| Formula | Space group | System | Functional | Result |
|---|---|---|---|---|
| InIrO4 | P21/c | - | r²SCAN | ⟨ωph⟩ 377 cm^-1; Debye temperature θD from the average phonon frequency 723 K; maximum phonon gap width Δω_max 45 cm^-1; zero-point energy 70.1 meV/atom; specific heat at constant volume at 298 K 0.300 J g⁻¹ K⁻¹ |
| Al₂TeSe₄ | I4/m, No. 87 | at T = 600 K | r2SCAN+rVV10 | size of cubic forces relative to harmonic forces in per cent for classical thermal motion 23; percentage contribution of four-phonon processes to the scattering of heat-carrying phonons 12; tunnelling contribution as a percentage of thermal conductivity 5 |